{"compound": "LaTi2PdAu", "space_group": "I4mm, No. 107", "method": "GGA-PBEsol", "frequency of the lowest Γ-point optical mode (negative values denote imaginary frequencies) [cm⁻¹]": 88.67}
{"compound": "InGa2P2Sb", "space_group": "Imm2, No. 44", "system": "uniaxially strained by -0.75% along [010]", "method": "PET-OMAD-S (machine-learned potential)", "frequency of the lowest Γ-point optical mode (negative values denote imaginary frequencies) [cm⁻¹]": 50.90}
{"compound": "YCuP2", "space_group": "I-4m2, No. 119", "method": "SevenNet-0 (machine-learned potential)", "frequency of the lowest Γ-point optical mode (negative values denote imaginary frequencies) [cm⁻¹]": 94.39}
{"compound": "Hf2TaAl", "space_group": "P4/mmm, No. 123", "method": "rev-vdW-DF2", "frequency of the lowest Γ-point optical mode (negative values denote imaginary frequencies) [cm⁻¹]": 117.5}
{"compound": "GaSBr", "space_group": "Pmn2_1, No. 31", "method": "MACE-MPA-0+D3(BJ) (machine-learned potential)", "frequency of the lowest Γ-point optical mode (negative values denote imaginary frequencies) [cm⁻¹]": 44.53}
{"compound": "Cd3N2", "space_group": "C2/m, No. 12", "method": "GGA-PBEsol", "frequency of the lowest Γ-point optical mode (negative values denote imaginary frequencies) [cm⁻¹]": 39.09}
{"compound": "MoFe3Si2", "space_group": "P4/mmm, No. 123", "system": "uniaxially strained by +1.6% along [001]", "method": "HISS", "frequency of the lowest Γ-point optical mode (negative values denote imaginary frequencies) [cm⁻¹]": 146.0}
{"compound": "PtSe6Br2", "space_group": "P-1", "method": "r2SCAN+rVV10", "frequency of the lowest Γ-point optical mode (negative values denote imaginary frequencies) [cm⁻¹]": 51.10}